- low-density a-InGaZnO4 model with ρ = 4.75 g·cm⁻³, Ga atom (bonded to 4 O at 1.81 to 1.89 Å), defect-free, quenched sample 1: HSE06 on r2SCAN geometries (remark: such values missed their lab check; a learned potential made the glass) quadrupole interaction constant C_Q of the ⁷¹Ga nucleus -15.7 MHz